Simulation summary

HSE06 on r2SCAN geometries run on a-InGaZnO4 at a low density of 4.75 g/cm³, O atom (neighbours Ga at 1.79 Å (which has 3 O), Zn at 1.87 Å (3 O), In at 2.18 Å (5 O); 3.29 Å from the defect) at an O vacancy (charge +1; the missing O was bonded to 2 In and 1 Ga; nearest metals In at 1.6 Å, Ga at 1.9 Å, Zn at 2.5 Å, In at 2.8 Å and Ga at 3.0 Å) (remark: a learned potential made the glass; this form is never the stable one in HSE06) finished: s contribution to the local spin moment in the PAW sphere = 0.003 electrons, p-electron spin moment of the atom within its PAW sphere = 0.051 electrons